Computed values

Formula & System & Theory & Remark & Energy of reaction with all species adsorbed separately [eV] \\
\hline
the reaction Ru(dmbd)(CO)2* → Ru(CO)2* + dmbd* on Al/Ru-terminated RuAl(110) & dmbd: 2,3-dimethylbutadiene & rev-vdW-DF2 & this method puts whole depositions too far uphill & -0.16 \\
reaction Al(N(CH3)2)2F* → Al(N(CH3)2)2* + F* on Al-terminated D023-ZrAl3(110) & - & RPBE//rev-vdW-DF2 & this method puts whole depositions too far uphill & 0.23 \\